DFT-HSE06 gives v_Mg in orthorhombic MgGeO3 [Pbca, orthorhombic] (site 8c at 0.16 0.12 0.51) a (0/2+) charge transition level above the VBM of 0.99 eV, a (0/2+) charge transition level below the CBM of 4.00 eV, a (-/0) charge transition level above the VBM of 1.37 eV, a (-/0) charge transition level below the CBM of 3.63 eV, a (2-/-) charge transition level above the VBM of 1.78 eV and a (2-/-) charge transition level below the CBM of 3.21 eV.
DFT-HSE06 predicts that H_i in monoclinic Bi2Te3 [C2/m, monoclinic] has a (0/+) charge transition level above the VBM of 0.54 eV and a (0/+) charge transition level below the CBM of 0.00 eV.
DFT-HSE06 gives Ba_K in orthorhombic K2AlF5·H2O [Cmcm, orthorhombic] a (-/+) charge transition level above the VBM of 6.94 eV and a (-/+) charge transition level below the CBM of 1.42 eV.
DFT-HSE06 predicts that Ta on Pd's site in Ta2Pd3Se8 [Pbam] (site 4g at 0.14 0.28 0) (remark: further charges may be stable) has a (+/2+) charge transition level above the VBM of 0.01 eV, a (+/2+) charge transition level below the CBM of 1.22 eV, a (0/+) charge transition level above the VBM of 1.19 eV and a (0/+) charge transition level below the CBM of 0.05 eV.
DFT-r2SCAN predicts that a vacancy of N next to interstitial H in wurtzite AlN [P63mc] (remark: the atom fills the vacancy) has a (0/2+) charge transition level above the VBM of 2.62 eV.
DFT-HSE06 predicts that the Al_Zr-W_Hf complex in monoclinic HfZrO4 [Pc, monoclinic] (an ordered alloy) has a (+/2+) charge transition level above the VBM of 0.74 eV, a (+/2+) charge transition level below the CBM of 4.84 eV, a (0/+) charge transition level above the VBM of 3.35 eV, a (0/+) charge transition level below the CBM of 2.23 eV, a (-/0) charge transition level above the VBM of 3.75 eV and a (-/0) charge transition level below the CBM of 1.84 eV.
r2SCAN+rVV10 with HSE06 band edges gives Al on Mg's site in Mg2Cd2TeSe3 [C2] a (0/+) charge transition level above the VBM of 2.35 eV and a (0/+) charge transition level below the CBM of 0.04 eV.
DFT-r2SCAN predicts that the Si_Ga-Si_Ga complex in GaP has a (+/2+) charge transition level above the VBM of 1.39 eV and a (0/+) charge transition level above the VBM of 1.73 eV.